{"formula": "paired Y_Hf and V_O at the 180° DW on (100) in o-Hf₀.₅Zr₀.₅O₂ (Pca2_1)", "case": "with the tetragonal pattern kept and the polar layers in register, cations ordered in planes that alternate along c, charge +1, defect at (0, 0, 0) and (0.25, -0.25, 0.25) of the non-polar parent's cell, 3-fold O site, one defect per 51 Å² of wall", "xc": "r2SCAN on r2SCAN+rVV10 geometries", "remark": "not checked against measurements; the defect changes its form as the wall passes; uncorrected for its images' field, which can attract the wall", "defect energy offset between the two domains, magnitude [eV]": 0.113}
{"formula": "paired Al_Hf and V_O at the 180° DW on (010) in o-Hf₀.₅Zr₀.₅O₂ (Pca2_1)", "case": "with the tetragonal pattern reversed and the polar layers in register, which is locally Pbca, cations ordered in planes that alternate along c, charge +1, defect at (0, 0, 0) and (-0.25, -0.25, -0.25) of the non-polar parent's cell, 3-fold O site, one defect per 53 Å² of wall", "xc": "LDA on r2SCAN+rVV10 geometries", "remark": "not checked against measurements; the defect partly reverses its neighbours; the defect changes its form as the wall passes; the defect's form is only metastable; uncorrected for its images' field, which can attract the wall", "defect energy offset between the two domains, magnitude [eV]": 0.292}
{"formula": "Sc-for-Zr substitution at the (010)-plane 180° ferroelectric domain wall in o-phase (Pca2_1) ZrO₂", "case": "with the tetragonal pattern kept and the polar layers in register, charge -1, defect at (0, 0, 0) of the non-polar parent's cell, one defect per 54 Å² of wall", "xc": "r2SCAN+rVV10", "remark": "not checked against measurements; uncorrected for its images' field, which can attract the wall", "defect energy offset between the two domains, magnitude [eV]": 0.000}
{"formula": "interstitial O at the 180° domain wall on (010) in polar orthorhombic (Pca21) HfO2", "case": "with the tetragonal pattern kept and the polar layers in register, charge -2, defect at (0, 0, 0.5) of the non-polar parent's cell, one defect per 53 Å² of wall", "xc": "r2SCAN+rVV10", "remark": "not checked against measurements; the defect partly reverses its neighbours; the defect changes its form as the wall passes; uncorrected for its images' field, which can attract the wall", "defect energy offset between the two domains, magnitude [eV]": 0.001}
{"formula": "paired La_Hf and V_O at the 180° DW on (100) in o-HfO₂ (Pca2_1)", "case": "with the tetragonal pattern kept and the polar layers in register, charge +1, defect at (0.5, 0, 0.5) and (0.25, -0.25, 0.75) of the non-polar parent's cell, 3-fold O site, one defect per 51 Å² of wall", "xc": "r2SCAN+rVV10", "remark": "not checked against measurements; the defect's form is only metastable; uncorrected for its images' field, which can attract the wall; the defect changes its form as the wall passes", "defect energy offset between the two domains, magnitude [eV]": 0.555}
{"formula": "interstitial O at the 180° domain wall on (010) in polar orthorhombic (Pca21) Hf0.5Zr0.5O2", "case": "with the tetragonal pattern kept and the polar layers in register, cations ordered in planes that alternate along c, charge -2, defect at (0, 0, 0.5) of the non-polar parent's cell, one defect per 53 Å² of wall", "xc": "LDA on r2SCAN+rVV10 geometries", "remark": "not checked against measurements; the defect partly reverses its neighbours; the defect changes its form as the wall passes; uncorrected for its images' field, which can attract the wall", "defect energy offset between the two domains, magnitude [eV]": 0.001}
{"formula": "paired Y_Zr and V_O at the 180° DW on (010) in o-ZrO₂ (Pca2_1)", "case": "with the tetragonal pattern kept and the polar layers in register, charge +1, defect at (0, 0, 0) and (-0.25, -0.25, -0.25) of the non-polar parent's cell, 3-fold O site, one defect per 54 Å² of wall", "xc": "LDA on r2SCAN+rVV10 geometries", "remark": "not checked against measurements; the defect's form is only metastable; uncorrected for its images' field, which can attract the wall", "defect energy offset between the two domains, magnitude [eV]": 0.087}
{"formula": "H_i⁺ bonded to O at the 180° domain boundary on the (010) plane in polar Pca2₁ HfO₂", "case": "with the tetragonal pattern kept and the polar layers in register, charge +1, defect at (0.25, 0.75, 0.25) of the non-polar parent's cell, 3-fold O site, one defect per 53 Å² of wall", "xc": "HSE06 on r2SCAN+rVV10 geometries", "remark": "not checked against measurements; the proton changes its anion as the wall passes; uncorrected for its images' field, which can attract the wall", "defect energy offset between the two domains, magnitude [eV]": 0.008}
{"formula": "La substituting for Hf at a (011)-oriented head-to-tail 90° domain wall in ferroelectric orthorhombic Hf₀.₅Zr₀.₅O₂ (Pca21)", "case": "a twin that exchanges b and c, by the operation (a,c,b), cations ordered in planes that alternate along a, charge -1, defect at (0, 0, 0) of the non-polar parent's cell, one defect per 75 Å² of wall", "xc": "PBEsol on r2SCAN+rVV10 geometries", "remark": "not checked against measurements; the periodic cell distorts the wall's potential step; uncorrected for its images' field, which can attract the wall", "defect energy offset between the two domains, magnitude [eV]": 0.000}
{"formula": "substitutional La on the Al site at the 180° domain wall lying in the (213̄0) plane of wurtzite AlN", "case": "an IDB* with a kink every 2½ cells, whose step moves those kinks, charge 0, one defect per 82 Å² of wall", "xc": "r2SCAN on r2SCAN+rVV10 geometries", "remark": "not checked against measurements", "defect energy offset between the two domains, magnitude [eV]": 0.000}
{"formula": "Sr-for-Hf substitution at the (100)-plane 180° ferroelectric domain wall in o-phase (Pca2_1) HfO₂", "case": "with the tetragonal pattern kept and the polar layers in register, charge -2, defect at (0, 0, 0) of the non-polar parent's cell, one defect per 51 Å² of wall", "xc": "r2SCAN+rVV10", "remark": "not checked against measurements; uncorrected for its images' field, which can attract the wall", "defect energy offset between the two domains, magnitude [eV]": 0.009}
{"formula": "substitutional Mg on the Al site at the 180° domain wall lying in the (101̄0) plane of wurtzite AlN", "case": "the zigzag inversion boundary IDB*, at -2% biaxial strain across the polar axis, charge -1, one defect per 92 Å² of wall", "xc": "r2SCAN on r2SCAN+rVV10 geometries", "remark": "not checked against measurements; uncorrected for its images' field, which can attract the wall", "defect energy offset between the two domains, magnitude [eV]": 0.000}
{"formula": "Zr-for-Hf substitution at the (100)-plane 180° ferroelectric domain wall in o-phase (Pca2_1) HfO₂", "case": "with the tetragonal pattern kept and the polar layers in register, charge 0, defect at (0, 0, 0) of the non-polar parent's cell, one defect per 51 Å² of wall", "xc": "PBEsol on r2SCAN+rVV10 geometries", "remark": "not checked against measurements", "defect energy offset between the two domains, magnitude [eV]": 0.000}
{"formula": "a vacancy of O at the 180° domain wall on (100) in polar orthorhombic (Pca21) ZrO2", "case": "with the tetragonal pattern kept and the polar layers in register, charge 0, defect at (0.25, 0.75, 0.25) of the non-polar parent's cell, 3-fold O site, one defect per 51 Å² of wall", "xc": "HSE06 on r2SCAN+rVV10 geometries", "remark": "not checked against measurements", "defect energy offset between the two domains, magnitude [eV]": 0.003}
{"formula": "Al in place of Hf at the 180° domain wall on (100) in polar orthorhombic (Pca21) HfO2", "case": "with the tetragonal pattern reversed and the polar layers in register, charge -1, defect at (0, 0, 0) of the non-polar parent's cell, one defect per 51 Å² of wall", "xc": "r2SCAN+rVV10", "remark": "not checked against measurements; uncorrected for its images' field, which can attract the wall", "defect energy offset between the two domains, magnitude [eV]": 0.004}
{"formula": "Nb in place of Hf at the 180° domain wall on (100) in polar orthorhombic (Pca21) HfO2", "case": "with the tetragonal pattern kept and the polar layers in register, charge +1, defect at (0, 0, 0) of the non-polar parent's cell, one defect per 51 Å² of wall", "xc": "r2SCAN on r2SCAN+rVV10 geometries", "remark": "not checked against measurements; uncorrected for its images' field, which can attract the wall", "defect energy offset between the two domains, magnitude [eV]": 0.004}
{"formula": "proton bound to O at the 180° domain wall on (11-20) in R3c LiTaO3", "case": "the Y wall, charge +1, defect at (0.25, 0.625, 0.875) of the non-polar parent's rhombohedral cell, one defect per 81 Å² of wall", "xc": "LDA on r2SCAN+rVV10 geometries", "remark": "not checked against measurements; uncorrected for its images' field, which can attract the wall", "defect energy offset between the two domains, magnitude [eV]": 0.003}